DFT results

1. clean Cu(111) surface, tricarbonyl(1,3-cyclohexadiene)ruthenium adsorbed on a full inhibitor layer of 3-hexyne (bound by hexyne → C6H9* + ½ H2; 2.7 per nm²), less one molecule per cell,, slab cell with a surface area of 1.48 nm²: r2SCAN+rVV10 (remark: the inhibitors move aside, over an unknown barrier) nearest-neighbour distance from the molecule's H to surface Cu 2.35 Å, vertical distance of the precursor's Ru above the undisturbed layer's highest heavy atom 1.5 Å, Bader charge of the adsorbate -0.09 e